{"compound": "triclinic Ca2MoN3", "space_group": "P-1", "system": "oxygen-for-nitrogen substitution (O_N) (site 2 of 3), substituted fraction x = 1/18", "method": "r²SCAN+rVV10", "remark": "doubtful: it includes the strain energy of another functional's geometry", "ΔE_sub [eV]": -1.39}
{"compound": "tetragonal TiNi4P2", "space_group": "P42/mnm", "system": "tellurium-for-phosphorus substitution (Te_P), substituted fraction x = 1/8", "method": "r²SCAN", "ΔE_sub [eV]": 2.66}
{"compound": "triclinic MgHfZn11", "space_group": "P-1", "system": "gallium-for-zinc substitution (Ga_Zn) (next to 10 Zn), substituted fraction x = 1/22", "method": "HSE06", "ΔE_sub [eV]": 0.30}
{"compound": "trigonal CdZn5S2Se4", "space_group": "P3m1", "system": "phosphorus-for-selenium substitution (P_Se) (site 1 of 4), substituted fraction x = 1/12", "method": "HSE06", "remark": "doubtful: it includes the strain energy of another functional's geometry", "ΔE_sub [eV]": 2.61}
{"compound": "tetragonal TaNbCo3Al3", "space_group": "P4mm", "system": "nickel-for-cobalt substitution (Ni_Co) (next to 4 Al, 4 Co and 4 Ta), substituted fraction x = 1/12", "method": "r²SCAN+rVV10", "remark": "doubtful: it includes the strain energy of another functional's geometry", "ΔE_sub [eV]": -0.27}
{"compound": "delafossite silver aluminium oxide", "space_group": "R-3m", "system": "rhodium-for-aluminum substitution (Rh_Al), substituted fraction x = 1/13", "method": "PBEsol", "ΔE_sub [eV]": 5.67}
{"compound": "BaScCuTe3", "space_group": "Cmcm", "system": "Na substituting for Ba, 1 in 6", "method": "WC", "remark": "doubtful: it includes the strain energy of another functional's geometry", "ΔE_sub [eV]": 2.29}
{"compound": "ThOPo", "space_group": "P4/nmm", "system": "Bi substituting for Po, 1 in 8", "method": "r²SCAN", "remark": "doubtful: it includes the strain energy of another functional's geometry", "ΔE_sub [eV]": 2.40}
{"compound": "rock-salt titanium(IV) carbide", "space_group": "Fm-3m", "system": "sodium-for-titanium substitution (Na_Ti), substituted fraction x = 1/16", "method": "PBEsol", "ΔE_sub [eV]": 7.92}
{"compound": "monoclinic SrCaPdGa", "space_group": "C2", "system": "germanium-for-gallium substitution (Ge_Ga), substituted fraction x = 1/7", "method": "PBEsol", "ΔE_sub [eV]": -0.32}
{"compound": "trigonal HgZn2Se3", "space_group": "P3m1", "system": "indium-for-zinc substitution (In_Zn) (site 4 of 4), substituted fraction x = 1/12", "method": "HSE06", "remark": "doubtful: it includes the strain energy of another functional's geometry", "ΔE_sub [eV]": 1.33}
{"compound": "orthorhombic CaSiN2 (calcium silicon nitride)", "space_group": "Pna21", "system": "arsenic-for-nitrogen substitution (As_N) (site 2 of 2), substituted fraction x = 1/16", "method": "SevenNet-0 (machine-learned potential)", "ΔE_sub [eV]": 3.34}